Calculated properties

r2SCAN run on Ir3Ca [R3m] finished: ΔEf = -0.37 eV/atom
r2SCAN+rVV10 run on SnAsS [P-3m1] finished: ΔEf = -0.12 eV/atom
r2SCAN run on AlWCN [Pnnm] finished: ΔEf = -0.54 eV/atom
r2SCAN+U run on CrSr3F8 [Pmmm] finished: ΔEf = -3.78 eV/atom